With r2SCAN meta-GGA, we obtain for LaCrSi2 in #63 a bulk resistivity times mean free path along the axis where the product is largest of 70.4 ×10⁻¹⁶ Ω m².
Calculations on In7Sn4Bi in #12 with r2SCAN meta-GGA yield a 5s orbital population per In atom (occupied states) of 1.3, a DOS-weighted average of E − EF over occupied In 5s states of -4.86 eV, a 5p orbital population per In atom (occupied states) of 1.8, a DOS-weighted average of E − EF over occupied In 5p states of -3.51 eV, a 5s orbital population per Sn atom (occupied states) of 1.5 and a DOS-weighted average of E − EF over occupied Sn 5s states of -6.75 eV.
Calculations on MgPtCu2 in #119 with r2SCAN meta-GGA yield a mean Bader charge on magnesium atoms of 1.61 e, a mean Bader charge on platinum atoms of -1.38 e and a mean Bader charge on copper atoms of -0.12 e.
Calculations on Tl2Te3O7 in #2 with r2SCAN+SOC yield a magnitude of the valence-band spin splitting of 0.00 meV, a spin-splitting parameter α of the valence band of 0.00 eV Å, a conduction band spin-splitting energy of 0.00 meV and a SOC-induced spin-splitting parameter α (conduction band) of 0.00 eV Å.
Calculations on La2Pd3PtZn4 in P-4m2 with r2SCAN meta-GGA yield a CIELAB lightness of 79, a redness (a*) of -3, a color parameter b* of 7 and a chroma C* of 7.
With r2SCAN meta-GGA, we obtain for Ti3VNi12 in #123 a saturation magnetic polarisation Js of 0.085 T and a spin polarisation at the Fermi level of 79 %.
Calculations on FrCr5Se8 in #12 with r2SCAN meta-GGA yield a formation energy relative to the convex hull of 0.0 meV atom⁻¹, a crystal density of 5.84 g cm⁻³ and a ΔHf (incl. SOC) of -0.952 eV atom⁻¹.
With r2SCAN meta-GGA, we obtain for CaCuRhF6 in P42nm a ΔE(VB1–VB2) of 0.00 eV.